DFT results

## lithium and hafnium co-doped GaN, rocksalt phase, at 2.08% and 4.17% of the cation sites, respectively, fully relaxed, single Ga₄₅Hf₂LiN₄₈ SQS
PBEsol results
remark: not checked against measurements
lattice constant a: 4.241 angstrom